Computed values

TaNbS₂ [P-31m, no. 162] by rSCAN (remark: doubtful: it includes the strain energy of another functional's geometry) -> energy of mixing from NbS and TaS in the P63/mmc structure 1.092 meV/atom